Simulation summary

Q: What does MACE-MPA-0 (machine-learned potential) give for VSe [P63/mmc] (+1.2% biaxial strain in the (10-10) plane) (remark: not the ground state)?
A: The strain energy per atom is 0.721 meV/atom and the ⟨σ∥⟩ (tension positive) is 0.550 GPa.

Task: estimate the MACE-MPA-0 (machine-learned potential) result for CuAgSeO4 [I-4] (remark: doubtful: it relaxed to a cell whose proportions differ from the given one's by over 8%).
Answer: atomic volume 15.7 Å³/atom